We ran HISS on interstitial O in non-crystalline InGaZnO4 (at a site where it rests at charge 0 as a peroxide ion, with O bonded to Ga at 1.87 Å, Zn at 2.24 Å, and O bonded to Zn at 2.02 Å, Zn at 2.17 Å, In at 2.31 Å) (remark: a learned potential made the glass; not checked against measurements, and a related check on crystals missed; a single hole may be bound too weakly; one site in one model; includes a lasting rearrangement of the glass) and found that its transition level below conduction band (0/-1) is 0.95 eV and its transition level above valence band (0/-1) is 2.60 eV.